| compound | space group | experimental value | method | result |
|---|---|---|---|---|
| Rb3Hg2F7 | I4/mmm | - | r²SCAN | average atomic basin volume of rubidium from Bader analysis 27.0 Å3; average atomic basin volume of mercury from Bader analysis 17.3 Å3; average atomic basin volume of fluorine from Bader analysis 16.6 Å3 |
| rhombohedral F6 Fr1 Re1 | R3̄m | - | r²SCAN | electron effective mass m_n* (density of states) 5.7 mₑ; 300 K effective density of conduction-band states N_C 3.4e+20 cm⁻³; energy offset of the next same-spin conduction band 4.21 eV; ΔE from CBM to opposite-spin CBM 0.82 eV; hole effective mass m_p* 44 mₑ; density of states effective mass of holes 17 mₑ |
| Y(NH3)(BH4)3 | Cmc21 | - | r2SCAN+rVV10 | nitrogen electric field gradient (V_zz) -6.15 ×10²¹ V/m²; N-site field-gradient asymmetry parameter 0.11; size of the N NMR quadrupolar coupling C_Q 3.04 MHz; frequency of the uppermost N NQR line 2.36 MHz; yttrium electric field gradient (V_zz) -4.70 ×10²¹ V/m²; Y-site field-gradient asymmetry parameter 0.64 |
| high-temperature La₂WO₆ | - | - | r²SCAN | n(La 5d) per atom summed over filled states 1.1; occupied La 5d band centre relative to the VBM -2.63 eV; n(La 4f) per atom summed over filled states 0.2; occupied La 4f band centre relative to the VBM -1.56 eV; n(W 5d) per atom summed over filled states 3.0; occupied W 5d band centre relative to the VBM -4.11 eV |
| monoclinic Cu1 Ga1 O8 S2 | C2/m | - | r²SCAN | electron band mass 0.55 mₑ |
| triclinic NaCm(SeO₄)₂ | P1̄ | - | r²SCAN | largest on-site spin moment (sphere-integrated) 6.46 Bohr magnetons |
| MoF5 | C2/c | MoF5 (monoclinic, C2/m): density 3.5 g/cm³ (298 K) | r2SCAN+U+rVV10 | ΔE_hull 53 meV atom⁻¹; mass density 4.03 g cm⁻³ |
| hexagonal Ce2 K1 N3 | P6₃/mmc | - | r²SCAN | volume per atom 17.6 Å³/atom |
| cubic N1 Ti4 | Pm3̄m | - | r²SCAN | D(E_F) 0.64 per eV per atom |
| monoclinic Ba2 S6 Sm1 U1 | P2₁/c | - | r2SCAN+rVV10 | n(Ba 5p) per atom summed over filled states 6.0; occupied Ba 5p band centre relative to the VBM -12.20 eV; n(Sm 5d) per atom summed over filled states 1.9; n(U 6d) per atom summed over filled states 2.7; n(U 5f) per atom summed over filled states 2.8; occupied U 5f band centre relative to the VBM -0.92 eV |
| Li2Ni3TeO8 | C2/m | - | r2SCAN+U shifted to the HSE06 gap | refractive index at 47° from [001] at a wavelength of 589 nm 2.21; refractive index at 589 nm for light polarized along b 2.64; 589 nm refractive index along an indicatrix axis inclined at 12° to a 2.84 |
| Co3Ni | P-6m2 | - | r²SCAN | logarithmic derivative of the magnetic moment with respect to volume 0.40; bulk modulus of elasticity 229 GPa |
| double perovskite Sr₂CaReO₆ | - | - | r²SCAN | D(E_F) 0.12 per eV per atom |
| monoclinic Bi2 Cs3 S6 Y1 | C2/m | - | r2SCAN shifted to the HSE06 gap with spin–orbit coupling | n(589 nm, E ⊥ ab) 2.73; refractive index at 589 nm for light polarized along b 3.09; refractive index at 589 nm for light polarized along a 3.09 |
| monoclinic Ag1 Br6 K5 | C2/m | - | r2SCAN+rVV10 | calculated bandgap energy 3.54 eV |
| monoclinic C₁₆H₁₄NPS₂ | Pc | - | r2SCAN+rVV10 | n(C 2p) per atom summed over filled states 2.9; occupied C 2p band centre relative to the VBM -4.98 eV; n(H 1s) per atom summed over filled states 0.7; occupied H 1s band centre relative to the VBM -5.96 eV; n(P 3p) per atom summed over filled states 2.8; occupied P 3p band centre relative to the VBM -3.19 eV |